PET-OMAD-S+D3(BJ) (machine-learned potential) run on tetragonal NaNbO3 (P4/mbm, tetragonal), -1% biaxial strain in the (100) plane finished: E_strained − E_unstrained = 2.627 meV atom⁻¹, average in-plane stress (tensile positive) = -3.726 GPa
RPBE run on titanium palladium silicide (TiPdSi2) (Pmc21, orthorhombic), -0.5% biaxial strain in the (100) plane finished: calculated bandgap energy = 0.00 eV
LDA run on titanium tantalum niobium nitride (Ti3Ta2Nb2N7) (R3m, rhombohedral) (remark: doubtful: it includes the strain energy of another functional's geometry) finished: heat of formation = -1.96 eV per atom
PET-OMat-S+D3(BJ) (machine-learned potential) run on AlBNP (P-6m2, hexagonal), -0.75% biaxial strain in the (0001) plane (remark: without LO-TO splitting) finished: maximum zone-center phonon frequency (no LO-TO splitting) = 1062 1/cm
rev-vdW-DF2 run on NiAsSe3 (C2/m), -2.4% biaxial strain in the (001) plane finished: density of states within about 0.2 eV of the Fermi energy = 0.618 states/eV per atom, E_strained − E_unstrained = 5.737 meV atom⁻¹, average in-plane stress (tensile positive) = -1.855 GPa
PBEsol run on tin cadmium selenide (SnCdSe2), two-dimensional crystal, +3% uniaxial strain along a shortest lattice vector, other dimensions held (remark: doubtful) finished: EA = 4.26 eV
PBEsol run on PdNi3 intermetallic (Cmmm, orthorhombic) finished: intraband plasma frequency ωp (isotropic average) = 6.771 eV, direction-averaged ρλ = 4.486 10⁻¹⁶ Ω m², Poisson's ratio (Hill) = 0.309, polycrystalline P-wave velocity = 5.807 km s⁻¹, vt (polycrystal) = 3.051 km s⁻¹, Debye temperature from elastic constants = 449.2 K
rev-vdW-DF2 run on rhenium telluride (ReTe2) (R3m, rhombohedral) finished: volume per atom = 26.0 A^3/atom
HSEsol run on yttrium scandium tantalum oxide (YScTa2O8) (P2, monoclinic), +0.8% biaxial strain in the (001) plane finished: calculated minimum vertical band gap = 5.744 eV
PET-OMat-S (machine-learned potential) run on tantalum molybdenum nitride (TaMo2N3) (P-6m2, hexagonal) finished: lowest optical phonon frequency at Γ (imaginary shown as negative) = 83.69 1/cm
r2SCAN+SOC run on cubic perovskite AlBiO3 (Pm-3m, cubic), at 10 GPa (remark: doubtful) finished: hole effective mass mh* harmonically averaged over directions = 1.172 m_0
GFN1-xTB (tight binding) run on Al7P6As (R3m, rhombohedral) finished: volume per atom = 21.5 A^3/atom